Pd2Ag2Al (I4/mmm), (110) surface, 8.2 Å film | r²SCAN | theoretical bandgap 0.00 eV